Computed values

Compound, Symmetry, Functional, Result
Sc5SbSe5, C2/m, r²SCAN, formation energy -1.76 eV/atom
cubic ScZrOs2, "Fm-3m, No. 225", PBEsol, phonon-limited resistivity at 300 K along the best direction 5.18 μΩ cm; ratio of the highest to the lowest resistivity by direction 1.00; phonon-limited resistivity at 77 K by Ziman's formula 0.77 μΩ cm; rise of the phonon-limited resistivity with temperature at 300 K 0.366 % per K; Drude lifetime of the electrons at 300 K 24.5 fs; plasma energy in PBEsol 6.21 eV